Y₃IrAl₃SnGe (space group No. 174) (under uniaxial strain of -1.5% in the [112̄0] direction) was studied in HISS, where its average DOS within approximately ±0.2 eV of the Fermi level equals 0.196 states/eV per atom.